We ran r²SCAN+rVV10 on the reaction Hf(MeCp)2Me(OMe) → C14H19HfO* + H* (by C-H scission; Hf(MeCp)2Me(OMe) = methoxo(methyl)bis(methylcyclopentadienyl)hafnium) at a full inhibitor layer of trimethoxy(propyl)silane (bound by Si(nPr)(OMe)3 → SiC5H13O2* + CH2O* + ½ H2; 2.0 per nm²) on bare W(110) (1.48 nm² cell) (remark: the reference layer relaxed to a lower form) and found that its Bader charge of the reacting W atom at the transition state is 0.26 e, its Bader charge of the reacting C atom at the transition state is 0.40 e and its Bader charge of the reacting H atom at the transition state is -0.28 e.

We ran PBEsol + Boltzmann transport with a constant mean free path on Li2Ca in Fd-3m (r2SCAN structure) (remark: the same calculation in r2SCAN missed its lab check) and found that its apparent carrier concentration from the magnitude of the mean Hall coefficient at 295 K is 4.36 ×10²² cm⁻³ and its Hall mobility μH at 295 K per nanometer of mean free path is 1.28 cm²/Vs.

When the unimolecular gas-phase decomposition of IrO(OH) to IrO + OH is calculated with ωB97M-V//ωB97X-D3(BJ) (remark: not checked against measurements; unsure, as CCSD(T) disagrees; a ground state's spin is unsure), the BDE at 0 K is 4.38 eV.

We ran ωB97M-V//ωB97X-D3(BJ) on the gas-phase dissociative electron attachment e⁻ + Ru(allyl)(CO)3 → Ru(CO)3⁻ + allyl (remark: not checked against measurements; far from the other functionals) and found that its thermochemical threshold Eth(0 K) is 1.11 eV.